DFT results

With DFT-HSE06, we obtain for cadmium on the aluminum site in sapphire (Al₂O₃) (charge 0, spin 1/2, about C1 symmetry, nucleus: Cd with 6 O at 2.03 to 2.23 Å, part of the defect, 2.18 Å from the atom with the most spin) (remark: the isotropic part lacks core polarization) a cadmium-111 principal hyperfine constant smallest in magnitude of 299 MHz, an intermediate-magnitude principal value of the ¹¹¹Cd hyperfine tensor of 486 MHz and a ¹¹¹Cd principal hyperfine coupling of largest magnitude of 513 MHz.